We ran DFT-r2SCAN on NbSn2LaO6 (space group No. 148) and found that its electron effective mass is 0.94 m_e. We ran DFT (LDA) on AgNa2CsO2 (space group No. 139) and found that its electron effective mass is 0.56 m_e.